Computed values

r²SCAN+rVV10 shifted to the HSE06 gap gives rhombohedral ZnMg₃Br₈ [R3̄m] a photon energy hν at the 1 per micron onset of direct absorption of 4.67 eV, a calculated onset energy in excess of the band gap E_g of 0.14 eV, a photon energy hν at the 10 per micron onset of direct absorption of 6.12 eV, a direct optical absorption coefficient α at λ = 589 nm of 0.00 per μm and a limiting efficiency of a 0.5-micrometre-thick solar cell based on the direct absorption spectrum of 0.0 %. r²SCAN shifted to the HSE06 gap + spin-orbit coupling predicts that orthorhombic Li₂OHI [Pnma] has a photon energy hν at the 1 per micron onset of direct absorption of 5.24 eV, a calculated onset energy in excess of the band gap E_g of 0.04 eV, a photon energy hν at the 10 per micron onset of direct absorption of 6.04 eV, a direct optical absorption coefficient α at λ = 589 nm of 0.00 per μm and a limiting efficiency of a 0.5-micrometre-thick solar cell based on the direct absorption spectrum of 0.0 %. r²SCAN+rVV10 shifted to the HSE06 gap gives tetragonal EuRaCl₄ [P4/mmm] a photon energy hν at the 1 per micron onset of direct absorption of 3.84 eV, a calculated onset energy in excess of the band gap E_g of 0.38 eV, a photon energy hν at the 10 per micron onset of direct absorption of 4.76 eV, a direct optical absorption coefficient α at λ = 589 nm of 0.00 per μm and a limiting efficiency of a 0.5-micrometre-thick solar cell based on the direct absorption spectrum of 0.4 %. r²SCAN+rVV10 shifted to the HSE06 gap predicts that monoclinic C₇H₈O₂S [P2₁/c] has a photon energy hν at the 1 per micron onset of direct absorption of 5.21 eV, a calculated onset energy in excess of the band gap E_g of 0.01 eV, a photon energy hν at the 10 per micron onset of direct absorption of 5.23 eV, a direct optical absorption coefficient α at λ = 589 nm of 0.00 per μm and a limiting efficiency of a 0.5-micrometre-thick solar cell based on the direct absorption spectrum of 0.0 %. r²SCAN shifted to the HSE06 gap gives orthorhombic KNaLi₂S₂O₈ [P2₁2₁2₁] a photon energy hν at the 1 per micron onset of direct absorption of 8.67 eV, a calculated onset energy in excess of the band gap E_g of 1.32 eV, a photon energy hν at the 10 per micron onset of direct absorption of 9.49 eV, a direct optical absorption coefficient α at λ = 589 nm of 0.00 per μm and a limiting efficiency of a 0.5-micrometre-thick solar cell based on the direct absorption spectrum of 0.0 %. r²SCAN shifted to the HSE06 gap gives triclinic Li₄P₄O₈N₄H₄·4H₂O [P1̄] a photon energy hν at the 1 per micron onset of direct absorption of 8.02 eV, a calculated onset energy in excess of the band gap E_g of 1.70 eV, a photon energy hν at the 10 per micron onset of direct absorption of 8.56 eV, a direct optical absorption coefficient α at λ = 589 nm of 0.00 per μm and a limiting efficiency of a 0.5-micrometre-thick solar cell based on the direct absorption spectrum of 0.0 %. r²SCAN shifted to the HSE06 gap gives monoclinic Ca₂B₂O₅ (calcium pyroborate) [P2₁/c] a photon energy hν at the 1 per micron onset of direct absorption of 7.36 eV, a calculated onset energy in excess of the band gap E_g of 0.75 eV, a photon energy hν at the 10 per micron onset of direct absorption of 8.06 eV, a direct optical absorption coefficient α at λ = 589 nm of 0.00 per μm and a limiting efficiency of a 0.5-micrometre-thick solar cell based on the direct absorption spectrum of 0.0 %. r²SCAN shifted to the HSE06 gap predicts that monoclinic GaNbO₄ (gallium niobate) [C2/m] has a photon energy hν at the 1 per micron onset of direct absorption of 5.50 eV, a calculated onset energy in excess of the band gap E_g of 0.38 eV, a photon energy hν at the 10 per micron onset of direct absorption of 5.64 eV, a direct optical absorption coefficient α at λ = 589 nm of 0.00 per μm and a limiting efficiency of a 0.5-micrometre-thick solar cell based on the direct absorption spectrum of 0.0 %. r²SCAN+rVV10 shifted to the HSE06 gap predicts that C16H16O2S [P-1] has a photon energy hν at the 1 per micron onset of direct absorption of 3.49 eV, a calculated onset energy in excess of the band gap E_g of 0.06 eV, a photon energy hν at the 10 per micron onset of direct absorption of 3.50 eV, a direct optical absorption coefficient α at λ = 589 nm of 0.00 per μm and a limiting efficiency of a 0.5-micrometre-thick solar cell based on the direct absorption spectrum of 1.2 %. r²SCAN shifted to the HSE06 gap gives tetragonal VTaO₅ [P4/n] a photon energy hν at the 1 per micron onset of direct absorption of 4.15 eV, a calculated onset energy in excess of the band gap E_g of 0.83 eV, a photon energy hν at the 10 per micron onset of direct absorption of 4.49 eV, a direct optical absorption coefficient α at λ = 589 nm of 0.00 per μm and a limiting efficiency of a 0.5-micrometre-thick solar cell based on the direct absorption spectrum of 0.6 %. r²SCAN shifted to the HSE06 gap + spin-orbit coupling predicts that K2BaPa2O7 [I4/mmm] has a photon energy hν at the 1 per micron onset of direct absorption of 5.06 eV, a calculated onset energy in excess of the band gap E_g of 0.51 eV, a photon energy hν at the 10 per micron onset of direct absorption of 5.90 eV, a direct optical absorption coefficient α at λ = 589 nm of 0.00 per μm and a limiting efficiency of a 0.5-micrometre-thick solar cell based on the direct absorption spectrum of 0.0 %. r²SCAN+rVV10 shifted to the HSE06 gap predicts that triclinic C₁₁H₁₀Br₂O₂ [P1̄] has a photon energy hν at the 1 per micron onset of direct absorption of 4.93 eV, a calculated onset energy in excess of the band gap E_g of 0.00 eV, a photon energy hν at the 10 per micron onset of direct absorption of 4.97 eV, a direct optical absorption coefficient α at λ = 589 nm of 0.00 per μm and a limiting efficiency of a 0.5-micrometre-thick solar cell based on the direct absorption spectrum of 0.0 %. r²SCAN shifted to the HSE06 gap predicts that triclinic PtCuF₆ [P1̄] has a photon energy hν at the 1 per micron onset of direct absorption of 3.29 eV, a calculated onset energy in excess of the band gap E_g of 0.07 eV, a photon energy hν at the 10 per micron onset of direct absorption of 4.20 eV, a direct optical absorption coefficient α at λ = 589 nm of 0.00 per μm and a limiting efficiency of a 0.5-micrometre-thick solar cell based on the direct absorption spectrum of 1.7 %. r²SCAN shifted to the HSE06 gap predicts that tetragonal Al₂BeS₄ [I4̄] has a photon energy hν at the 1 per micron onset of direct absorption of 4.53 eV, a calculated onset energy in excess of the band gap E_g of 0.60 eV, a photon energy hν at the 10 per micron onset of direct absorption of 5.45 eV, a direct optical absorption coefficient α at λ = 589 nm of 0.00 per μm and a limiting efficiency of a 0.5-micrometre-thick solar cell based on the direct absorption spectrum of 0.0 %. r²SCAN shifted to the HSE06 gap predicts that tetragonal NbTbBa₂O₆ [I4/m] (remark: 4f levels left out) has a photon energy hν at the 1 per micron onset of direct absorption of 4.78 eV, a calculated onset energy in excess of the band gap E_g of 0.18 eV, a photon energy hν at the 10 per micron onset of direct absorption of 4.95 eV, a direct optical absorption coefficient α at λ = 589 nm of 0.00 per μm and a limiting efficiency of a 0.5-micrometre-thick solar cell based on the direct absorption spectrum of 0.0 %. r²SCAN+U shifted to the HSE06 gap predicts that NaCoInF6 [P-31c] has a photon energy hν at the 1 per micron onset of direct absorption of 5.87 eV, a calculated onset energy in excess of the band gap E_g of 1.49 eV, a photon energy hν at the 10 per micron onset of direct absorption of 7.51 eV, a direct optical absorption coefficient α at λ = 589 nm of 0.00 per μm and a limiting efficiency of a 0.5-micrometre-thick solar cell based on the direct absorption spectrum of 0.0 %.